Calculated properties

Calculations on F on the Se site in cristobalite-like GeSe2 [I-42d] with DD-RSH-CAM yield a closest fluorine–germanium distance, charge state -3 of 1.73 Å and a distance of the F atom from the lattice site, charge -3 of 1.18 Å.